Simulation summary

| crystal | space group | method | remark | formation energy [eV/atom] |
|---|---|---|---|---|
| MnCoF6 | R-3 | BLYP | not the ground state; doubtful: it includes the strain energy of another functional's geometry | -2.24 |